Computed values

otherwise Cl-covered Ge(001) with a (2×1) reconstruction, reaction PH3(g) → PH2* + H* (dissociative adsorption) at the two atoms of one dimer (bare Ge and bare Ge), slab model with a 2.56 nm² lateral cell | r2SCAN+rVV10 | transition-state interatomic distance of the P–Ge bond made in the reaction 2.34 Å | transition-state interatomic distance of the H–Ge bond made in the reaction 1.90 Å | R(P-H) in the transition-state geometry, bond broken 1.67 Å | lower-bound estimate of the transition structure's imaginary frequency 891 cm-1